Simulation summary

Task: estimate the PBE result for ordered HgS$_{0.25}$Se$_{0.25}$Te$_{0.5}$ in No. 10.
Answer: heat of formation 0.02 eV per atom

Q: What does PBE give for FeNiC2O6 in R-3 (remark: not the ground state)?
A: The heat of formation is -1.18 eV per atom.

Q: What does MACE-MPA-0 (machine-learned potential) give for Ti$_4$PdNi$_3$Si$_4$ in No. 6?
A: The heat of formation is -0.84 eV per atom.

Task: estimate the PET-OMAD-S (machine-learned potential) result for ScCuS$_2$ in No. 156.
Answer: heat of formation -1.36 eV per atom

Task: estimate the PET-MAD-S 1.6 (machine-learned potential) result for HfTi2C3 in C2/m.
Answer: heat of formation -1.05 eV per atom

Task: estimate the BLYP+D3 result for ordered CuIn$_{0.5}$Al$_{0.5}$S$_2$ in No. 82.
Answer: heat of formation -0.97 eV per atom

Q: What does r2SCAN give for GaAl2N3 in Cm (Cm order with 39% unlike pairs) (remark: doubtful: it includes the strain energy of another functional's geometry)?
A: The heat of formation is -1.35 eV per atom.

Task: estimate the r2SCAN+D4 result for ordered In$_{0.75}$Ga$_{0.25}$Te$_{0.5}$Se$_{0.5}$ in No. 156 (remark: doubtful: it includes the strain energy of another functional's geometry).
Answer: heat of formation -0.50 eV per atom